At the CCSD(T)//ωB97X-D3(BJ) level, F atom elimination from BFI2 upon gas-phase electron capture to leave the BI2⁻ anion (remark: not checked against measurements) shows a thermochemical onset at 0 K of 4.89 eV.
At the CCSD(T)//ωB97X-D3(BJ) level, the gas-phase electron-impact dissociative ionization e + SiH2=NH → H⁺ + SiH2N + 2e (parent molecule: silanimine) (remark: not checked against measurements) shows a thermochemical onset at 0 K of 18.22 eV.
According to ωB97M-V//ωB97X-D3(BJ), H atom elimination from Si2H3 upon gas-phase electron capture to leave the SiH2Si⁻ anion (parent molecule: disilenyl radical) (remark: not checked against measurements) has a thermochemical onset at 0 K of 1.11 eV.
At the r²SCAN-D4//ωB97X-D3(BJ) level, the gas-phase dissociative ionization e⁻ + Ta(NtBu)H2 → Ta(NtBu)H⁺ + H + 2 e⁻ (remark: not checked against measurements) shows a thermochemical onset at 0 K of 9.84 eV.
At the ωB97M-V//ωB97X-D3(BJ) level, the gas-phase dissociative ionization e⁻ + Sn(NMe2)4 → Sn(NMe2)3 + NMe2⁺ + 2 e⁻ (remark: not checked against measurements; a ground state's spin is unsure; the ion is taken intact, though it has a lower isomer) shows a thermochemical onset at 0 K of 11.24 eV.
According to PBE0-D3(BJ)//ωB97X-D3(BJ), the gas-phase dissociative electron attachment e⁻ + ZrF4(PMe3) → ZrF3(PMe3) + F⁻ (remark: not checked against measurements) has a thermochemical onset at 0 K of 3.28 eV.
According to B2GP-PLYP-D3(BJ)//ωB97X-D3(BJ), Br atom elimination from CClBrI upon gas-phase electron capture to leave the CClI⁻ anion (remark: not checked against measurements) has a thermochemical onset at 0 K of 0.45 eV.
At the B2GP-PLYP-D3(BJ)//ωB97X-D3(BJ) level, the reaction IrOCl3(g) + e⁻ → IrCl3(g) + O⁻(g) (remark: not checked against measurements) shows a thermochemical onset at 0 K of 2.87 eV.
At the ωB97M-V//ωB97X-D3(BJ) level, the reaction GeCl2(C2H4)(g) + e⁻ → GeCl(C2H4)(g) + Cl⁻(g) (remark: not checked against measurements) shows a thermochemical onset at 0 K of 0.09 eV.
According to PBE0-D3(BJ)//ωB97X-D3(BJ), the reaction CBr2I2(g) + e⁻ → CBrI2⁺(g) + Br(g) + 2e⁻ has a thermochemical onset at 0 K of 9.70 eV.
According to CCSD(T)//ωB97X-D3(BJ), F⁻ formation from gaseous SnFCl by electron-induced ion-pair dissociation, leaving SnCl⁺ (remark: not checked against measurements) has a thermochemical onset at 0 K of 8.93 eV.
At the ωB97M-V//ωB97X-D3(BJ) level, the gas-phase dissociative electron attachment e⁻ + HfCl4(NMe3) → HfCl3(NMe3)⁻ + Cl (remark: not checked against measurements) shows a thermochemical onset at 0 K of 4.53 eV.
According to CCSD(T)//ωB97X-D3(BJ), dissociative ionization of gaseous Cu(N2) by electron impact yielding Cu⁺ + N2 + 2 e⁻ (remark: not checked against measurements) has a thermochemical onset at 0 K of 7.75 eV.
At the r²SCAN-D4//ωB97X-D3(BJ) level, the gas-phase ion-pair formation e⁻ + GaHEt → GaH⁻ + C2H5⁺ + e⁻ (remark: not checked against measurements) shows a thermochemical onset at 0 K of 9.27 eV.
At the ωB97M-V//ωB97X-D3(BJ) level, the gas-phase dissociative electron attachment e⁻ + O2 → O⁻ + O (parent molecule: oxygen) (remark: not checked against measurements) shows a thermochemical onset at 0 K of 3.74 eV.
According to B2GP-PLYP-D3(BJ)//ωB97X-D3(BJ), the gas-phase ion-pair formation e⁻ + GeCl4(PMe3) → GeCl4⁻ + PMe3⁺ + e⁻ (remark: not checked against measurements) has a thermochemical onset at 0 K of 6.30 eV.
At the ωB97M-V//ωB97X-D3(BJ) level, the reaction MnO(OH)2(g) + e⁻ → Mn(OH)2(g) + O⁻(g) (remark: not checked against measurements; the double hybrid and the other functionals disagree) shows a thermochemical onset at 0 K of 1.40 eV.
At the ωB97M-V//ωB97X-D3(BJ) level, the gas-phase dissociative ionization e⁻ + P(iPr)Cl2 → PCl2⁺ + iPr + 2 e⁻ (remark: not checked against measurements) shows a thermochemical onset at 0 K of 11.33 eV.
According to r²SCAN-D4//ωB97X-D3(BJ), the gas-phase ion-pair formation e⁻ + Mo(NtBu)Br → Mo(NtBu)⁺ + Br⁻ + e⁻ (remark: not checked against measurements) has a thermochemical onset at 0 K of 7.06 eV.
At the B2GP-PLYP-D3(BJ)//ωB97X-D3(BJ) level, the gas-phase dissociative electron attachment e⁻ + Hf(OMe)3 → Hf(OMe)2 + OCH3⁻ (remark: not checked against measurements) shows a thermochemical onset at 0 K of 3.38 eV.
At the CCSD(T)//ωB97X-D3(BJ) level, the gas-phase dissociative ionization e⁻ + BMe(OH)2 → BMe(OH)⁺ + OH + 2 e⁻ (remark: not checked against measurements) shows a thermochemical onset at 0 K of 12.53 eV.
According to ωB97M-V//ωB97X-D3(BJ), the gas-phase ion-pair formation e⁻ + SOF4 → SF4⁺ + O⁻ + e⁻ (remark: not checked against measurements) has a thermochemical onset at 0 K of 13.86 eV.
According to CCSD(T)//ωB97X-D3(BJ), the gas-phase dissociative electron attachment e⁻ + NHEt → NEt + H⁻ (parent molecule: ethylaminyl radical) (remark: not checked against measurements) has a thermochemical onset at 0 K of 2.91 eV.
According to r²SCAN-D4//ωB97X-D3(BJ), the gas-phase ion-pair formation e⁻ + TaMeCl4 → TaCl4⁺ + CH3⁻ + e⁻ (remark: not checked against measurements) has a thermochemical onset at 0 K of 9.41 eV.